formula & case & theory & remark & ¹⁷O NMR quadrupolar coupling parameter C_Q [MHz] \\
\hline
a-InGaZnO$_{4}$ & O atom (bonded to 2 In and 1 Ga; 3.22 Å from the defect) at interstitial H (charge +1; as a hydroxyl; nearest metals Zn at 2.2 Å, In at 2.5 Å, In at 2.6 Å, Ga at 2.6 Å and In at 2.7 Å) & HSE06 on r2SCAN geometries & such values missed their lab check; a learned potential made the glass & 4.70 \\